Simulation summary

Formula & Symmetry & Method & Formation enthalpy [eV atom⁻¹] \\
\hline
hexagonal NdCsTe$_{2}$ & P6$_{3}$/mmc & vdW-DF-cx & -1.4 \\
orthorhombic Ni$_{6}$TaTe$_{2}$ & Cmmm & DFT-r2SCAN & -0.2 \\
trigonal Ir$_{2}$PbO$_{6}$ & P$\bar{3}$1m & DFT-r2SCAN & -0.9 \\
rhombohedral CrCoO$_{3}$ & R3c & DFT-r2SCAN & -1.9 \\